{"formula": "KCe2PaO6(O2)", "sg": "P2/m", "xc": "hybrid DFT (HSE06)", "calculated band gap [eV]": 2.87}
{"formula": "As1 Pd1 Sr1", "sg": "P63/mmc", "xc": "DFT (r2SCAN)", "reflectivity (450 nm) [%]": 39, "reflectivity (550 nm) [%]": 46, "reflectivity (633 nm) [%]": 45, "reflectivity (650 nm) [%]": 42}
{"formula": "MnTi3S6", "sg": "P-31c", "xc": "DFT (r2SCAN)", "3d-projected electron count per Mn site in the occupied bands": 5.3, "occupied Mn 3d band centre relative to EF [eV]": -3.44, "3d-projected electron count per Ti site in the occupied bands": 2.7, "occupied Ti 3d band centre relative to EF [eV]": -3.34, "3p-projected electron count per S site in the occupied bands": 4.7, "occupied S 3p band centre relative to EF [eV]": -3.94}
{"formula": "Ag7 F12 In1", "sg": "R-3", "xc": "DFT (r2SCAN)", "worst-axis resistivity scaling figure of merit ρ0 × λ [×10⁻¹⁶ Ω m²]": 111, "current spin polarization [%]": -100}
{"formula": "Ba1 Mg1 Si1", "sg": "P4/nmm", "xc": "DFT (r2SCAN)", "reflectivity (450 nm) [%]": 47, "reflectivity (550 nm) [%]": 50, "reflectivity (633 nm) [%]": 49, "reflectivity (650 nm) [%]": 49}
{"formula": "Hf2 N1 Zn1", "sg": "P63/mmc", "xc": "DFT (r2SCAN)", "free-carrier plasma frequency [eV]": 3.90, "root-mean-square Fermi velocity [×10⁵ m/s]": 4.98, "ρ0 × λ [×10⁻¹⁶ Ω m²]": 17.4, "smallest intraband plasma frequency [eV]": 2.69, "max. plasma freq. [eV]": 4.38, "product of bulk resistivity and mean free path (ρ0λ) along the optimal axis [×10⁻¹⁶ Ω m²]": 14.1}
{"formula": "Ga2 La1 Pt1", "sg": "Cmcm", "xc": "DFT (r2SCAN)", "nearest-neighbour bond length d(Pt–Ga) [Å]": 2.53, "nearest-neighbour Ga–Ga distance [Å]": 2.57, "nearest-neighbour bond length d(La–Ga) [Å]": 3.11, "nearest-neighbour bond length d(La–Pt) [Å]": 3.26}
{"formula": "Fr4 Hg1 P2", "sg": "R-3m", "xc": "r²SCAN+rVV10", "energy above the ground-state hull [meV per atom]": 0.0, "ρ [g/cm³]": 6.00, "heat of formation with spin-orbit effects included [eV/atom]": -0.457}
{"formula": "Ce1 Cl8 Cu1 Rb2", "sg": "P-1", "xc": "hybrid DFT (HSE06)", "largest magnitude of the magnetisation integrated over one Cu-centred atomic sphere [μ_B]": 0.66}
{"formula": "F6 Mn1 Re1", "sg": "R-3", "xc": "r²SCAN+U", "Bader volume averaged over Mn sites [Å3]": 10.0, "Bader volume averaged over Re sites [Å3]": 11.7, "Bader volume averaged over F sites [Å3]": 15.2}
{"formula": "In1 Mg1 Sc1", "sg": "P63/mmc", "xc": "DFT (r2SCAN)", "magnetic moment [μB per atom]": 0.03}
{"formula": "Co1 Fe1 Ir2 Mg2 Ta2", "sg": "P-4m2", "xc": "DFT (r2SCAN)", "magnetic moment [μB per atom]": 0.01}